Simulation summary

According to PET-OMat-S (machine-learned potential), tetragonal Pb2TiVO6 (P4/mmm) (remark: without LO-TO splitting) has a highest zone-center phonon of 563 cm⁻¹.
According to DFT-r2SCAN, Pt3Au (Pm-3m) has a volume of 16.0 Å³ per atom.
According to PET-OMat-S (machine-learned potential), Bh CoPt (P-6m2) has a bulk modulus of 208 GPa.
At the DFT-r2SCAN level, monoclinic Tl2ZnHfS4 (C2/m) shows a volume of 23.1 Å³ per atom.